Simulation summary

| Compound | Space group | Case | Theory | Result |
|---|---|---|---|---|
| Al2CaO6Zr | I-42m | at 5 GPa | GLLB-SC | calculated band gap E_g 5.4 eV |
| GePb5 | I-4m2 | at 1 GPa | MACE-MPA-0 (machine-learned potential) | volume 38 Å^3/atom |